Simulation summary

Within DFT-r2SCAN, NaSrLaF6 (space group P3) is found to have a proportion of κL due to wave-like phonon tunnelling at 300 K (Boltzmann equation, r2SCAN) of 11 %, a r2SCAN Boltzmann-transport lattice thermal conductivity anisotropy (highest/lowest direction) at 300 K of 1.76 and a four-phonon scattering fraction for heat-carrying modes at 300 K from the Boltzmann transport equation with r2SCAN of 7 %.
MgBe2N2 (space group P-3m1) was studied in PBEsol, quasi-harmonic to first order, where its PBEsol coefficient of linear thermal expansion (CLTE) at 300 K, averaged over the three axes equals 8.4 10⁻⁶/K, its average αL (PBEsol, 300–1000 K) equals 11.6 10⁻⁶/K and its thermodynamic Gruneisen parameter γth from PBEsol at T = 300 K equals 1.44.
CaCN2 (space group R-3m) was studied in r2SCAN+rVV10 with independent particles and HSE06's gap, where absorption reaches 1 per μm (remark: by direct transitions alone, 0.84 eV above the indirect gap), where its optical absorption edge taken at α = 1 μm⁻¹ equals 5.70 eV.
CsLuInF7 (space group P4mm) was studied in r2SCAN, of the electrons alone, at long wavelengths, where its refractive index n equals 1.442 and its birefringence δ equals 0.000.